Simulation summary

Nb3Cd4SbO14 in R-3m, #166
functional: hybrid DFT (HSE06)
calculated band gap: 3.50 eV

Cd3AsCl3 in Pnma
functional: hybrid DFT (HSE06)
calculated band gap: 2.46 eV